the third transition state in the aqueous cleavage of the Ti-N bond of Ti(OH)3-NHTi(OH)3 (a cluster model of the oxidised surface of a nitride of Ti) by two HF (3 further explicit waters, etchant at 1 mol/L, its parts already together, a path on which the metal first binds the new group; at this point: Ti-N breaks) was studied in ωB97M-V/SMD//B3LYP-D4, where its Ti-N Wiberg bond order (bond to the leaving group) equals 0.09, its intrinsic atomic orbital charge on the central Ti equals 1.57 e and its intrinsic atomic orbital charge on the leaving N equals -0.86 e.
the first intermediate in the aqueous cleavage of the Ti-N bond of Ti(OH)3-NHTi(OH)3 (a cluster model of the oxidised surface of a nitride of Ti) by HO2⁻ (keeping its O-O bond) (3 further explicit waters, etchant at 1 mol/L, a path on which the metal first binds the new group; at this point: with the bond whole and a new group other than water on the metal) was studied in ωB97M-V/SMD//B3LYP-D4, where its Ti-N Wiberg bond order (bond to the leaving group) equals 0.50.
Within ωB97M-V/SMD//B3LYP-D4, the first transition state in the aqueous cleavage of the Ti-N bond of TiF3-NH2 (a cluster model of the oxidised surface of a nitride of Ti) by HF2⁻ (3 further explicit waters, etchant at 1 mol/L, a path on which the metal first binds the new group; at this point: Ti-F forms) is found to have a Ti-N Wiberg bond order (bond to the leaving group) of 0.36, an intrinsic atomic orbital charge on the central Ti of 1.61 e, an intrinsic atomic orbital charge on the leaving N of -0.80 e and a Ti-F Wiberg bond order (forming bond) of 0.05.